First-principles data

CaIrO3 (R-3) / r²SCAN / states at the Fermi level per eV per atom of its element (Ca 3d): 0.009 / states at the Fermi level per eV per atom of its element (Ir 5d): 0.24 / states at the Fermi level per eV per atom of its element (O 2p): 0.045
C12H14I2N2 (P21/c, #14) / r2SCAN+rVV10 / energy above hull: 192 meV/atom / cohesive energy: 4.66 eV/atom / density: 2.13 g/cm³ / formation energy with spin-orbit coupling: -0.071 eV/atom